DFT results

r²SCAN on r²SCAN+rVV10 geometries gives 2H-MoSe2 (P63/mmc) with a substitutional W_Mo density of 6.7×10²⁰ cm⁻³ (4.17% of the Mo sublattice) (periodically doped bulk layered solid, neutral dopants, cell held at the pristine r2SCAN+rVV10 size and shape, no spin-orbit interaction) (remark: not checked against measurements) a shift of the valence band edge on doping (aligned at the host's cores) of 0.001 eV, a spectral weight kept by the valence band edge of 100 %, a share of the valence band edge on W of 2.2 %, a shift of the conduction band edge on doping (aligned at the host's cores) of 0.006 eV, a spectral weight kept by the conduction band edge of 99 % and a share of the conduction band edge on W of 1.1 %.

r²SCAN on r²SCAN+rVV10 geometries predicts that Cd_In-substituted γ-InSe (R3m) at an Cd fraction of 3.12% on the In site, 5.3×10²⁰ cm⁻³ (bulk, neutral dopants in a periodic supercell, site with 3 Se and 1 In neighbors below the layer midplane (along z), pristine r2SCAN+rVV10 lattice constants, 3m site symmetry, SOC neglected) (remark: not checked against measurements; another form is close in energy, and other methods may prefer it) has a shift of the valence band edge on doping (aligned at the host's cores) of 0.072 eV, a spectral weight kept by the valence band edge of 96 %, a share of the valence band edge on Cd of 2.0 %, a shift of the conduction band edge on doping (aligned at the host's cores) of 0.054 eV, a spectral weight kept by the conduction band edge of 99 % and a share of the conduction band edge on Cd of 0.7 %.

TASK on r²SCAN+rVV10 geometries gives 2H-MoTe2 (P63/mmc) with a substitutional O_Te density of 5.4×10²⁰ cm⁻³ (2.08% of the Te sublattice) (periodically doped bulk layered solid, neutral dopants, cell held at the pristine r2SCAN+rVV10 size and shape, no spin-orbit interaction) (remark: not checked against measurements) a shift of the valence band edge on doping (aligned at the host's cores) of 0.070 eV, a spectral weight kept by the valence band edge of 91 %, a share of the valence band edge on O of 1.8 %, a shift of the conduction band edge on doping (aligned at the host's cores) of 0.052 eV, a spectral weight kept by the conduction band edge of 79 % and a share of the conduction band edge on O of 0.4 %.

TASK on r²SCAN geometries predicts that heavily doped GaP (F-43m) with 3.12% substitution of P by C ([C] = 7.7×10²⁰ cm⁻³) (neutral dopants in a periodic supercell, undoped r2SCAN lattice parameters, without SOC) (remark: not checked against measurements) has a shift of the valence band edge on doping (aligned at the host's cores) of 0.056 eV, a spectral weight kept by the valence band edge of 99 %, a share of the valence band edge on C of 2.3 %, a shift of the conduction band edge on doping (aligned at the host's cores) of 0.058 eV, a spectral weight kept by the conduction band edge of 99 % and a share of the conduction band edge on C of 0.4 %.